DFT results

rutile germanium dioxide, Ru substitutional on Ge, charge 0, spin 1, about D2h symmetry, nucleus: Ge with 6 O at 1.86 to 1.92 Å, 2.91 Å from the atom with the most spin, mean of 2 alike by hybrid DFT (HSE06) -> nuclear quadrupole coupling constant CQ of ⁷³Ge -23.3 MHz, quadrupolar asymmetry parameter ηQ 0.80, spin-up minus spin-down electron count in the atom's Voronoi cell -0.002 electrons, net s-electron spin within the atom's projector augmented-wave sphere -0.002 electrons, PAW-sphere p spin population of the atom -0.001 electrons